Computed values

1. BaAu₂GeS₄ in C222₁: DFT-r2SCAN unsigned quadrupole coupling constant (QCC) of Ge 4.84 MHz, highest-frequency Ge NQR line 0.802 MHz
2. RhPt₂Zn₃ in P4/mmm: DFT-r2SCAN average Bader charge of Rh -0.48 e, average Bader charge of Pt -0.67 e, average Bader charge of Zn 0.61 e
3. Fe₆OF₁₁ in P1: r2SCAN+U shear elastic modulus 37.0 GPa, E-modulus 100 GPa, Poisson ratio 0.35, density 4.30 g/cc, bulk modulus B 113 GPa, universal anisotropy index (5G_V/G_R + K_V/K_R − 6) 1.7
4. Fe₄NiPd₃ in C2/m: DFT-r2SCAN PDOS(E_F) of iron 3d orbitals per eV per atom of Fe 0.55, PDOS(E_F) of nickel 3d orbitals per eV per atom of Ni 0.95, PDOS(E_F) of palladium 4d orbitals per eV per atom of Pd 0.39